GGA-PBEsol predicts that the band of the Si-O stretch of OH bonded to Si (mixed with the motion of the slab's own bonds; one mode per cell) at the reacting site after the step O-H* + GaMe3 → O-GaMe2* + CH4 on low-cristobalite SiO2(101) (single-silanol coverage: 4.9 nm⁻²) (1.6 nm² cell) (remark: not checked against measurements; the product may have lower forms) has an infrared intensity per cell for polarization perpendicular to the surface of 45 km/mol.

GGA-PBEsol gives the band of the twist of SiH2 bonded to Ge and Si (mixed with the rock of SiH3 bonded to Si; one mode per cell) at the reacting site after the step Si2H6(g) → Si2H5* + H* (at two bonded surface atoms (bare Ge and bare Ge)) on otherwise H-terminated Si(110) (1.3 nm² cell) (remark: not checked against measurements; the product may have lower forms; rough, from few k-points) an IR intensity per cell summed over both in-plane directions of 5.0 km/mol.